DFT results

amorphous In-Ga-O with In:Ga = 2:1, O atom (neighbours Ga at 1.99 Å (which has 5 O), In at 2.15 Å (5 O), In at 2.19 Å (4 O), In at 2.19 Å (3 O); 2.84 Å from the defect) at an O vacancy holding one H (charge -1; as H on metal; the missing O was bonded to 4 In; nearest metals In at 2.0 Å, In at 2.2 Å, In at 2.4 Å, In at 2.6 Å and Ga at 3.4 Å) by HSE06 on r2SCAN geometries (remark: such values missed their lab check; a learned potential made the glass; it may ionize in a larger cell; metals trap two of the electrons, and in HSE06 such forms are almost never as stable as charge +1; includes a lasting rearrangement of the glass) => ¹⁷O C_Q -2.62 MHz, EFG asymmetry parameter η 0.83
m-HfO2, As replacing O (AsO), O_3c site, defect charge +5, As relaxed to an interstitial-like position next to the vacated site, n_def = 1×10²⁰ cm⁻³, without scattering by free carriers, averaged over x, y and z by r2SCAN + T-matrix and Boltzmann transport (remark: this method missed its lab check on dopants that give free carriers; the host's anharmonic force constants fit less well than usual) => lattice thermal conductivity κ_L at 300 K in the mass-only approximation for defect scattering 12.5 W m⁻¹ K⁻¹
amorphous In-Ga-Zn oxide (In:Ga:Zn = 3:2:1), O atom (bonded to 3 In and 1 Zn; 2.54 Å from the defect) at interstitial H (charge -1; as a hydroxyl; nearest metals In at 2.4 Å, Zn at 2.4 Å, In at 2.5 Å, Ga at 2.6 Å and In at 3.1 Å) by LAK on r2SCAN geometries (remark: such values missed their lab check; a learned potential made the glass; metals trap two of the electrons, and in HSE06 such forms are almost never as stable as charge +1) => ¹⁷O C_Q 1.71 MHz
a-HfO2/a-In3GaZn2O8 stack, O atom (bonded to 1 H at 0.98 Å, 1 Ga at 2.11 Å, 1 In at 2.24 Å and 1 Hf at 2.33 Å; bonded to the added H; 1.9 Å into the amorphous In3GaZn2O8 from the interface) at N on O's site with added H (charge +5; spin moment 1 μB; 1.8 Å into the amorphous In3GaZn2O8 from the interface) in a stack by PBEsol ΔSCF on HSE06 geometries (remark: atoms' shifts narrowly missed their lab check; one small model of the interface; includes a wider rearrangement of the stack; atoms move off their sites) => O 1s binding-energy shift excluding final-state screening, vs. the same atom with no defect 1.65 eV, final-state component of the O 1s CLS vs. the same atom in the defect-free cell 0.58 eV
wurtzite ZnO, Na-N pair (NaZn–NO), charge -1, spin 1/2, about C3v symmetry, nucleus: Zn with 1 N at 1.93 Å and 3 O at 1.98 to 2.01 Å, 1.93 Å from the atom with the most spin, mean of 3 alike by r2SCAN on HSE06 geometries => quadrupole coupling constant of ⁶⁷Zn -16.6 MHz, N↑ − N↓ in the atom's Voronoi cell 0.013 electrons
clean α-Al2O3(1-102), Si atom (in C3H9Si; bonded to 3 C, and to O of the surface) of reacted SiMe3Cl (split into C3H9Si (on O) and Cl (on Al)), areal coverage of 0.82 per square nanometer by PBEsol ΔSCF on r2SCAN+rVV10 geometries (remark: not checked against measurements; other products may be lower) => Si 2p3/2 binding energy shift relative to Si bonded to 3 C and one Cl in gas-phase SiMe3Cl -0.51 eV
β-Si3N4(0001) slab capped with 6.0 NH2/nm² and 6.0 NH/nm², etch step (*N)2SiF2 + CHF3(g) → (*N)SiF3 + *N(CHF2) (CHF3 breaking the Si-N back bond; once the site has reacted with 1 HF; the site also has a dative bond to *NH2), periodic slab with a lateral area of 1.50 nm² by transition-state theory on HSE06-D3(BJ)//r2SCAN+rVV10 (remark: r2SCAN+rVV10 missed its lab check on barriers) => log10 of the reaction rate per free site in s⁻¹ from the gas phase at 1 Torr and 25 °C -51.9, log10 of the reaction rate per free site in s⁻¹ from the gas phase at 1 Torr and 250 °C -29.3, log10 of the reaction rate per free site in s⁻¹ from the gas phase at 1 Torr and 600 °C -17.0, log10(k/s⁻¹) for barrier crossing from the adsorbed state at 25 °C -47.9, log10(k/s⁻¹) for barrier crossing from the adsorbed state at 250 °C -22.6, log10(k/s⁻¹) for barrier crossing from the adsorbed state at 600 °C -9.2
cubic Y2O3 (space group Ia-3), Al on Y's site next to a vacancy of O, charge +1, spin 1/2, on the Y site with 6 O at a mean 2.28 Å, about C1 symmetry, nucleus: Y with 5 O at 2.20 to 2.39 Å, 4.04 Å from the atom with the most spin by DD-PBE0 on HSE06 geometries => N↑ − N↓ in the atom's Voronoi cell 0.194 electrons